DFT results

Within r²SCAN, Fe2 Ge2 Mg2 N1 [#12] is found to have a volumetric mass density of 5.20 g/cm3, an energy relative to competing phases of 176 meV atom⁻¹, a cohesive energy Ec of 3.83 eV per atom and a total density of states (TDOS) at EF of 0.27 per eV per atom. ScNb2Al4 [I4/mmm] was studied in r²SCAN, where its volumetric mass density equals 4.51 g/cm3, its energy relative to competing phases equals 17 meV atom⁻¹, its cohesive energy Ec equals 4.91 eV per atom and its total density of states (TDOS) at EF equals 0.36 per eV per atom. Within HSE06, tetragonal barium tungstate is found to have a calculated smallest direct gap of 6.38 eV. A (010)-oriented surface of Al3 Fe1 Si2 [#60] (no spin) was studied in PBEsol, where its surface formation energy equals 1.66 J/m^2. Au1 La3 Si3 [#44] was studied in r²SCAN, where its volumetric mass density equals 6.62 g/cm3, its energy relative to competing phases equals 28 meV atom⁻¹, its cohesive energy Ec equals 5.01 eV per atom and its total density of states (TDOS) at EF equals 0.47 per eV per atom. B6 Ca4 O13 [#217] was studied in r2SCAN+U, scaled to measurement, where its r²SCAN+U emission energy Eem of Mn²⁺ equals 2.44 eV. Within r²SCAN, C4 Ga4 Ti1 [#164] is found to have a magnetic moment per atom of 0.00 μB per atom. Within r²SCAN, As2 Ni3 Tb1 [#12] is found to have an average volume per atom of 14.7 Å^3/atom.